First-principles data

Compound, Symmetry, System, Method, Remark, Result
B-Nb2O5, C2/c, "interstitial Cl, with the pure elements as reservoirs", rev-vdW-DF2 with HSE06 band edges, a lower state may be missing; not checked against measurements, formation energy with Fermi level in mid gap 2.31 eV; most stable charge with Fermi level in mid gap 1 e
beta-MoSi2, P6222, "S(Si), with the pure elements as reservoirs", r2SCAN with HSE06 band edges, an unsure finite-size correction; not checked against measurements, formation energy with Fermi level in mid gap 2.74 eV; most stable charge with Fermi level in mid gap 0.00 e
monoclinic HfO2, P21/c, "K on Hf's site, with the pure elements as reservoirs", HSE06, a hybrid suits this metal reservoir poorly; not checked against measurements, formation energy with Fermi level in mid gap 9.32 eV; most stable charge with Fermi level in mid gap -3 e; formation energy with Fermi level at valence band top (charge +1) 12.85 eV; formation energy with Fermi level at valence band top (charge 0) 13.28 eV; formation energy with Fermi level at valence band top (charge -1) 14.54 eV; formation energy with Fermi level at valence band top (charge -3) 17.84 eV
zinc-blende GaP, -, "Ni(i), with the pure elements as reservoirs", rev-vdW-DF2 with HSE06 band edges, a lower state may be missing; not checked against measurements, formation energy with Fermi level in mid gap 1.33 eV; most stable charge with Fermi level in mid gap 0.00 e
ordered InAs0.25P0.75, P-43m, "Mg(i), an ordered alloy, with the pure elements as reservoirs", HSE06, a lower state may be missing; not checked against measurements, formation energy with Fermi level in mid gap 0.03 eV; most stable charge with Fermi level in mid gap 2 e; formation energy with Fermi level at valence band top (charge +2) -1.11 eV
tellurobismuthite (Bi2Te3), -, "As(Te), on the 6c site with 3 Bi + 2 Te neighbours at a mean 3.36 Å, with the pure elements as reservoirs", HSE06, not checked against measurements, formation energy with Fermi level in mid gap 0.77 eV; most stable charge with Fermi level in mid gap -1 e; formation energy with Fermi level at valence band top (charge -1) 1.19 eV
OZn, -, "boron replacing zinc, Δμi = 0 for all elements, relative to the elemental phases", r2SCAN with HSE06 band edges, not checked against measurements, formation energy with Fermi level in mid gap -1.94 eV; most stable charge with Fermi level in mid gap 1 e
ordered Hf0.5Zr0.5O2, P21, "La(Zr), an ordered alloy, with the pure elements as reservoirs", rev-vdW-DF2 with HSE06 band edges, not checked against measurements, formation energy with Fermi level in mid gap 1.55 eV; most stable charge with Fermi level in mid gap -1 e
2H-MoS2, P63/mmc, "Ba(Mo), with the pure elements as reservoirs", rev-vdW-DF2 with HSE06 band edges, not converged with the cell's size; not checked against measurements, formation energy with Fermi level in mid gap 4.90 eV; most stable charge with Fermi level in mid gap -1 e
rutile TiO2, -, "Ru(Ti), with the pure elements as reservoirs", r2SCAN with HSE06 band edges, not checked against measurements, formation energy with Fermi level in mid gap 6.66 eV; most stable charge with Fermi level in mid gap 1 e
ordered In0.25Al0.75P, P-43m, "Ag(Al), an ordered alloy, with the pure elements as reservoirs", r2SCAN with HSE06 band edges + a polaron self-interaction correction, not checked against measurements, formation energy with Fermi level in mid gap 3.12 eV; most stable charge with Fermi level in mid gap -1 e
alpha-quartz SiO2, P3221, "Ir on Si's site, with the pure elements as reservoirs", r2SCAN with HSE06 band edges, not converged with the cell's size; not checked against measurements, formation energy with Fermi level in mid gap 10.27 eV; most stable charge with Fermi level in mid gap 0.00 e
fluorite CeO2, -, "La(Ce), with the pure elements as reservoirs", HSE06, a hybrid suits this metal reservoir poorly; not checked against measurements, formation energy with Fermi level in mid gap 2.12 eV; most stable charge with Fermi level in mid gap -1 e; formation energy with Fermi level at valence band top (charge +3) 0.39 eV; formation energy with Fermi level at valence band top (charge +2) 0.86 eV; formation energy with Fermi level at valence band top (charge +1) 1.75 eV; formation energy with Fermi level at valence band top (charge -1) 3.94 eV
2H-WSe2, P63/mmc, "Fe on W's site, with the pure elements as reservoirs", r2SCAN+rVV10 with HSE06 band edges, not checked against measurements, formation energy with Fermi level in mid gap 2.69 eV; most stable charge with Fermi level in mid gap 0.00 e
ZB GaAs, -, "Ir(Ga), in the growth that favours it most, with chemical potentials relative to the elements of -0.69 eV for Ir and -0.42 eV for Ga", r2SCAN with HSE06 band edges, not checked against measurements, formation energy with Fermi level in mid gap 2.61 eV
wurtzite CdS, P63mc, "interstitial C, with the pure elements as reservoirs", rev-vdW-DF2 with HSE06 band edges, a lower state may be missing; not checked against measurements, formation energy with Fermi level in mid gap 4.62 eV; most stable charge with Fermi level in mid gap 1 e
GeSi3, P-4m2, "Mo on Ge's site, an ordered alloy, with the pure elements as reservoirs", r2SCAN with HSE06 band edges, not checked against measurements, formation energy with Fermi level in mid gap 2.76 eV; most stable charge with Fermi level in mid gap 0.00 e
zinc-blende InP, F-43m, "H(P), with the pure elements as reservoirs", HSE06, not checked against measurements, formation energy with Fermi level in mid gap 2.83 eV; most stable charge with Fermi level in mid gap 0.00 e; formation energy with Fermi level at valence band top (charge +2) 1.43 eV; formation energy with Fermi level at valence band top (charge 0) 2.83 eV
Si2CN4, Aea2, "Sb(Si), with the pure elements as reservoirs", rev-vdW-DF2 with HSE06 band edges, not converged with the cell's size; not checked against measurements, formation energy with Fermi level in mid gap 4.35 eV; most stable charge with Fermi level in mid gap -1 e
ZrSiO4, I41/amd, "Y(Si), with the pure elements as reservoirs", rev-vdW-DF2 with HSE06 band edges, not converged with the cell's size; not checked against measurements, formation energy with Fermi level in mid gap 2.72 eV; most stable charge with Fermi level in mid gap -1 e
ordered In0.125Al0.875N, Cm, "W(In), an ordered alloy, with the pure elements as reservoirs", HSE06, a hybrid suits this metal reservoir poorly; not checked against measurements, formation energy with Fermi level in mid gap 1.09 eV; most stable charge with Fermi level in mid gap 2 e; formation energy with Fermi level at valence band top (charge +3) -5.12 eV; formation energy with Fermi level at valence band top (charge +2) -3.46 eV; formation energy with Fermi level at valence band top (charge +1) -1.15 eV; formation energy with Fermi level at valence band top (charge 0) 2.64 eV
2H-MoTe2, P63/mmc, "W on Mo's site, with the pure elements as reservoirs", r2SCAN+rVV10 with HSE06 band edges, not checked against measurements, formation energy with Fermi level in mid gap 0.65 eV; most stable charge with Fermi level in mid gap 0.00 e
diamond cubic Si, Fd-3m, "interstitial vanadium (V, which isn't a vacancy), with the pure elements as reservoirs", HSE06, a lower state may be missing; a hybrid suits this metal reservoir poorly; not checked against measurements, formation energy with Fermi level in mid gap 1.10 eV; most stable charge with Fermi level in mid gap 1 e; formation energy with Fermi level at valence band top (charge +2) 0.11 eV; formation energy with Fermi level at valence band top (charge +1) 0.53 eV; formation energy with Fermi level at valence band top (charge 0) 1.58 eV
ordered Sc0.125Al0.875N, Cm, "Ti(i), an ordered alloy, with the pure elements as reservoirs", rev-vdW-DF2 with HSE06 band edges, a lower state may be missing; not checked against measurements, formation energy with Fermi level in mid gap 4.23 eV; most stable charge with Fermi level in mid gap 2 e